{"formula": "pristine iridium (111) substrate", "case": "surface Ir atom (bonded to 9 Ir, and to C and Co of the adsorbate; 0.1 Å above the adsorbate-free surface's top heavy atom) beside the adsorbed product of the step CCTBA → CO* + C11H10Co2O5* (CCTBA dissociates at its Co-C bond), at a coverage of 0.98/nm²", "xc": "PBEsol ΔSCF on r²SCAN+rVV10 geometries", "remark": "its lab check passed, but had no case like this; the product may have lower forms", "Ir 4f7/2 BE (vs. EF, one-point calibration to experiment) [eV]": 60.41, "Ir 4f7/2 relative binding energy (substrate line set to zero) [eV]": -0.40}